Computed values

Calculations on the etch step (*O)3Si(OH) + HF(g) + H2O(g) → (*O)3SiF + H2O(g) + H2O(g) (HF replacing OH, with H2O as the proton's relay) on amorphous SiO2 with 1.4 free OH per nm² (at the Si that starts bonded to O at 1.62, O at 1.64, O at 1.64 and O at 1.66 Å, whose 1.62 Å bond breaks, 1.45 nm² cell) with r²SCAN+rVV10 (remark: a lower adsorbed state, with the proton already passed, may exist; one patch of a glass that a learned potential made; one site of one small amorphous model; the surface is metastable, as it has a lower form) yield a ZPE contribution to E_coads of both molecules before reaction of 0.20 eV.